Calculated properties

PZT 50/50 (Pb₂ZrTiO₆) [Amm2], (010) face, 4.0 Å slab / DFT-PBEsol / electron affinity: 3.67 eV
In₄As₃Sb [P4̄3m] / DFT (LDA) / shear modulus (Hill average): 25.47 GPa / Young's modulus (Hill average): 66.29 GPa / elastic constant C11: 78.22 GPa / elastic constant C12: 44.30 GPa / elastic constant C44: 33.45 GPa / Poisson's ratio (Hill average): 0.301